Simulation summary

Formula  Symmetry  System  Method  Remark  Result
SiH3SiH2 adsorbed on Mo(321) precovered with 5.4 I per nm²  -  1.11 nm² cell  rev-vdW-DF2  an adsorbate has partly split; an adsorbed state may be short-lived  closest Si(ads)–Mo(surf) contact 2.51 Å; closest H(ads)–Mo(surf) contact 1.83 Å; longest intra-adsorbate Si-H bond length 1.73 Å; Si-Si bond length of the adsorbed species 2.68 Å
polar orthorhombic (Pca21) HfO2 with Ba on 6.25% of the cation sites and Nb on 12.5% of the cation sites  -  fully relaxed Hf26Nb4Ba2O64 supercell, one special quasi-random structure  LDA  -  direction-averaged clamped-strain static permittivity 24.4; κ along the long axis a (static, fixed strain) 22.3; κ along b (static, fixed strain) 26.9; εcc(0) at fixed strain, c being the polar axis 23.9
elementary step CH3* + * → CH2* + H* on Ni2Al3(10-11) with Al termination  -  -  optB88-vdW//rev-vdW-DF2  the same calculation in rev-vdW-DF2 missed its lab check  transition-state energy relative to the adsorbed reactant 1.49 eV
a-InGaZnO4 (low density, 5.53 g/cc)  -  In atom (bonded to 5 O; 3.28 Å from the defect) at an O vacancy with one H 2.7 Å away (charge -1; as H on metal; the missing O was bonded to 2 In and 1 Zn; the metals nearest to the vacant site are Zn at 1.7 Å, In at 1.7 Å, In at 2.3 Å, Zn at 3.2 Å and In at 3.3 Å)  r2SCAN  not checked against measurements; a learned potential made the glass; metals trap two of the electrons, and in HSE06 such forms are almost never as stable as charge +1; without the cell's charged background, about 0.2 eV higher per unit of positive charge; with the core hole its sign may differ  initial-state In 1s core-level shift (CLS) from the mean In binding energy in the defect-free film -0.10 eV; In 1s binding energy shift in the initial-state approximation, relative to the same atom without the defect -0.01 eV
OH-terminated amorphous Al2O3 (7.2 OH nm⁻²)  -  C atom (bonded to 3 H and C; one of 3 alike) of intact adsorbed (3-aminopropyl)triethoxysilane, adsorbate coverage of 0.45 per nm²  r2SCAN ΔSCF on r2SCAN+rVV10 geometries  not checked against measurements; one small patch, and a learned potential made the glass; the surface is metastable, as it has a lower form  core-level C 1s binding-energy shift (relative to C bonded to 3 H and C in gaseous APTES) 0.02 eV; initial-state part of the C 1s shift (relative to C bonded to 3 H and C in gaseous APTES) 0.66 eV; final-state (screening) part of the C 1s shift (relative to C bonded to 3 H and C in gaseous APTES) -0.64 eV
GaAs  F-43m  Sn on Ga's site at the As core of the Frank partial of vacancy type, Burgers vector 1/3⟨111⟩, line along ⟨110⟩, fault plane (111), lowest core structure found, one defect per 16.0 Å of line  HSE06 on r2SCAN geometries  the same calculation in r2SCAN missed its lab check in Si; includes the potential of a charged line, which depends on the cell  defect–dislocation binding energy at EF = EV + 0.26 eV, positive for attraction 0.38 eV; defect–dislocation binding energy at EF = EV + 1.22 eV, positive for attraction 0.98 eV
N_O substitutional defect near the Al2O3/GaN(0001) interface  -  depth 1.1 Å in the amorphous Al2O3 from interface 1 (Ga-polar (0001) GaN/a-Al2O3), site with 2 Al and 1 Ga neighbours  HSE06  one site in one model; a metastable level; includes a wider rearrangement of the stack; its depth differs with its charge; this method missed its lab check; includes rebonding  vertical trap level above EV of GaN, charge state +2 → +1 2.36 eV; Franck-Condon shift in the final state of the +2 → +1 charge transition 1.41 eV; ΔQ (+2/+1) 3.4 amu^½ Å
a free-standing (-111) film of 6 cation layers cut from monoclinic (P21/c) HfO2  -  bare, doped with 2 Lu for Hf and 1 O vacancy per 44 Å² cell, dopants in the second cation layer  one-shot HSE06 on r2SCAN+rVV10 orbitals and geometries  the same calculation in r2SCAN+rVV10 missed its lab check; includes a move of the O vacancy to the surface  Lu segregation energy relative to the film center, negative when favorable -0.464 eV per Lu
In-Ga-O in the amorphous phase (In:Ga at. ratio 1:2)  -  Ga atom (with a share of the trapped electrons; neighbours O at 1.88, 1.96 and 2.00 Å; nearest metal In at 2.77 Å; 1.57 Å from the defect) at an O vacancy holding one H (charge -1; as H on metal; the missing O was bonded to 3 Ga; nearest metals Ga at 1.6 Å, In at 2.2 Å, Ga at 2.3 Å, Ga at 2.9 Å and Ga at 3.4 Å)  r2SCAN  a learned potential made the glass; metals trap two of the electrons, and in HSE06 such forms are almost never as stable as charge +1  Δns in the atomic sphere relative to the same atom without the defect 0.12
In-Ga-O in the amorphous phase (In:Ga at. ratio 3:1)  -  O atom (bonded to 4 In at 2.15 to 2.37 Å), defect-free, melt-quenched sample 6  LAK on r2SCAN geometries  such values missed their lab check; a learned potential made the glass  electric quadrupole coupling constant C_Q of the O-17 nucleus -2.17 MHz
polar orthorhombic (Pca21) HfO2 with La on 6.25% of the cation sites and P on 6.25% of the cation sites  -  zero stress, single Hf28La2P2O64 SQS, lowest-energy unconstrained switching path found, 32 f.u. reversed  r2SCAN+rVV10  not checked against measurements; the polar phase is strongly distorted  ferroelectric switching barrier 22.1 meV per formula unit
gas-phase dissociation Sb(NMe2)2⁺ → Sb(NMe2) + NMe2⁺ (rearranged)  -  -  ωB97M-V//ωB97X-D3(BJ)  not checked against measurements; a ground state's spin is unsure  dissociation energy D_0 1.76 eV
In-Ga-O in the amorphous phase (In:Ga at. ratio 1:5)  -  15 O atoms (those within 4 Å of the defect) at an O vacancy holding one H (charge -1; as H on metal; the missing O was bonded to 3 Ga; nearest metals Ga at 1.8 Å, Ga at 1.8 Å, Ga at 2.0 Å, Ga at 3.3 Å and Ga at 3.6 Å)  r2SCAN  not checked against measurements; a learned potential made the glass; metals trap two of the electrons, and in HSE06 such forms are almost never as stable as charge +1; without the cell's charged background, about 0.2 eV higher per unit of positive charge  mean O 1s binding energy shift in the initial-state approximation, relative to the same atoms without the defect -0.15 eV
CF2 on OH/H-terminated GaN(10-10), one OH per top Ga and one H per top N  -  coverage 1.01 per nm², reacted: CHOF2 (with OH from the surface, on Ga)  rev-vdW-DF2//r2SCAN+rVV10  not checked against measurements; other products may be lower  energy change on reactive adsorption of the gas-phase molecule (negative if exothermic) -2.15 eV
interstitial H near the interface of SiO2 on Si(001) under 1.5% biaxial compression  -  1.4 Å into the amorphous SiO2 from interface 1, bonded to 1 Si at charge +1, bonded to 1 O at charge -1  HISS  one site in one model; one charge is only metastable; its rebonding leaves an atom further out short of a bond; the H stays a proton, with its electrons on the stack's own atoms; the same calculation in HSE06 missed its lab check  thermodynamic transition level ε(+1/0) relative to the Si valence band maximum 1.73 eV; thermodynamic transition level ε(+1/-1) relative to the Si valence band maximum 1.58 eV; thermodynamic transition level ε(0/-1) relative to the Si valence band maximum 1.44 eV
Ge–Si bond cleavage in GeH3-SiH3 (a cluster model of SiGe) by NH2O⁻ in aqueous solution  -  3 more waters included explicitly, 1 mol dm⁻³ etchant, proceeds directly with no adduct  ωB97M-V/C-PCM//B3LYP-D4  this method missed its lab check  Gibbs free energy of the reactant complex relative to the separated reactants at 25 °C 36.8 kJ/mol; ΔG of the intermediate vs. separated reactants (bond broken, new group bound to the center, 25 °C) 97.5 kJ/mol; free energy of the hydrogen-transfer transition state TS2 with respect to the isolated reactants at 25 °C 118.5 kJ/mol; ΔGPC relative to isolated reactants (T = 25 °C) 17.0 kJ/mol
GaN(11-20) surface without adsorbates  -  neutral S atom on N's site, cell cross-section 1.14 nm² parallel to the surface  r2SCAN+rVV10  this method missed its lab check; may include the trapping of the dopant's carrier  ΔE(5→1) for segregation between atomic layers (negative if favourable) -2.62 eV; E_seg from atomic layer 5 to atomic layer 2 (negative if favourable) -1.13 eV; fifth-to-third atomic layer segregation energy ΔE_seg (negative when energetically favored) -0.53 eV; segregation energy from layer 5 to layer 4, negative if favorable -0.26 eV
fragmentation of an isolated HfF4(AsH3) molecule into HfF4⁻ and AsH3 upon electron attachment  -  -  CCSD(T)//ωB97X-D3(BJ)  not checked against measurements  thermochemical reaction threshold ΔE(0 K) -0.11 eV
c-In2O3  -  Rh_In center, 6-fold O-coordinated In site, mean distance 2.18 Å, total magnetic moment 2 μB for q = +2 and 1 μB for q = +1  HSE06  such values missed their lab check  emission linewidth at 0 K for electron capture by the +2 charge state 0.47 eV
reaction Al(C2H5)(acac)* → Al(acac)* + C2H5* on Al-terminated NiAl(100)  -  acac: acetylacetonate  rev-vdW-DF2  this method puts whole depositions too far uphill  ΔE of reaction with adsorbates at infinite separation 0.44 eV
intermediate 1 for oxidative attack of H2O2 on the Ga-P bond of Ga(OH)2(H2O)-PH2 (GaP model cluster) in aqueous solution  -  no further explicit waters, etchant at 1 mol/L, multistep oxidation; at this point: with the bond whole and a new group other than water on the metal  B3LYP-D4/C-PCM  -  Ga-P bond distance (bond to the leaving group) 2.330 Å
bare Pt(111)  -  ordered monolayer of the thiol C10H5F17S (R-SH → RS* + ½ H2, R = 1H,1H,2H,2H-perfluorodecyl), 3 molecules per nm², 1 per cell  r2SCAN+rVV10 on rev-vdW-DF2 geometries  not checked against measurements  reaction energy per molecule relative to the uncoated surface and gas-phase molecules (negative = favorable) -2.59 eV; work function of the bare surface 5.84 eV
polar orthorhombic (Pca21) HfO2 with Ba on 6.25% of the cation sites and W on 6.25% of the cation sites  -  zero external stress, single Hf28Ba2W2O64 SQS cell, concerted ferroelectric switching via tetragonal geometry  PBEsol  not checked against measurements  ferroelectric switching barrier 25.0 meV per formula unit; E_reversed − E_initial (dopants fixed in place) -14.9 meV per formula unit; c-axis spontaneous polarization, half the polarization change on switching 49.9 μC cm⁻²
4H-SiC  -  (C_Si–Si_C) defect complex, 4H polytype, charge +1, Cs symmetry, local vibrational mode: the highest of 5  HSE06 at r2SCAN's lattice  may lie within the host's longitudinal optical band  harmonic frequency calculated in the 96-atom host supercell with one k-point 981 cm^-1
surface reaction of adsorbed ScBr2 with adsorbed H, giving adsorbed ScBr and HBr, on the mixed Sc/Si-terminated (010) face of ScSi with axes ordered c < a < b  -  -  optB88-vdW//rev-vdW-DF2  the same calculation in rev-vdW-DF2 missed its lab check; no saddle, and the path may rise further; the top lies below the separated reactants or products  proposed-path barrier height with the reactants adsorbed far apart as the zero of energy 3.14 eV
the gas-phase silylation Rh(acac)(cod) + SiHCl3 → Rh(SiCl3)(cod) + Hacac  -  Hacac: acetylacetone (enol), acac: acetylacetonate, cod: 1,5-cyclooctadiene  ωB97M-V//ωB97X-D3(BJ)  not checked against measurements  H(TS) − ΣH(isolated starting reactants) at 298 K for step 1 of 2 on the singlet path 22.5 kJ/mol
magnesium segregated at the Cu(111)∥Al-terminated wz-AlN(0001) coincidence interface  -  0.72 nm² of interface per solute atom, surface cell ratio 13:9, relative rotation 13.9°, residual AlN strain -2.2% / -2.2%  RPBE  not checked against measurements; an idealized interface, with no sites tried inside the AlN  ΔE_seg for the most stable segregation site, bulk Cu substitutional reference (negative = attractive) -0.13 eV
a free-standing (01-11) film of 6 cation layers cut from hexagonal (P-3m1) La2O3  -  indexed on a 3.9 × 3.9 × 6.1 Å cell, at +2% biaxial strain, bare  PBEsol on r2SCAN+rVV10 geometries  not checked against measurements  surface energy per unit area (mean of both faces, relative to the equally strained crystal) 0.75 J/m²; energy relative to the bulk hexagonal (P-3m1) phase without strain 239.1 meV per cation; energy of the equally strained crystal that it was cut from relative to the bulk hexagonal (P-3m1) phase without strain 15.8 meV per cation; magnitude of the vacuum-level offset between the two faces 0.00 eV
Ga-Zn-O in the amorphous phase (Ga:Zn at. ratio 2:1)  -  O atom (bonded to 3 Ga; 2.37 Å from the defect) at interstitial H (charge -1; as H on metal; nearest metals Ga at 1.5 Å, Ga at 2.5 Å, Ga at 2.8 Å, Ga at 3.0 Å and Ga at 3.1 Å)  LAK on r2SCAN geometries  such values missed their lab check; a learned potential made the glass; usually not the lowest form at this charge  electric quadrupole coupling constant C_Q of the O-17 nucleus 5.27 MHz
diamond cubic Si  Fd-3m  Ge on Si's site next to interstitial Si, net spin 0 μB at charge +2 and 1 μB at charge +1  r2SCAN  one charge is never the lowest (negative U); such values missed their lab check  reorganization energy in charge state +2, from the optimized geometry of charge state +1 0.35 eV; dimensionless Huang–Rhys coupling constant S for the defect relaxing in charge state +2 from its charge +1 geometry 17; effective phonon frequency ħΩ for charge state +2 in the +2/+1 configuration coordinate diagram 20 meV; effective phonon frequency ħΩ for charge state +1 in the +2/+1 configuration coordinate diagram 17 meV
rearranged form of fluorinated wurtzite ZnO(10-10), with F  -  recoil ejection of F from the surface, outermost surface F, 2-fold coordinated to Zn, kicked straight out along the normal, lateral cell area 1.34 nm², 0 K  RPBE on r2SCAN geometries  not checked against measurements  ΔE for removal of neutral F to infinity (all atoms frozen) 4.99 eV
TaC  Fm-3m  bound I–vacancy pair, with the vacancy on the C site,, I with 6 Ta and 12 C neighbors, incl. vacancy formation, μ_I from HI with H2 released, μ_C from pure C  r2SCAN+rVV10 on rescaled r2SCAN geometries  not checked against measurements; the small cell strains the trapped impurity, raising its energy  solution energy without ZPE correction 9.30 eV; heat of solution with the ZPE correction calculated in r2SCAN 9.33 eV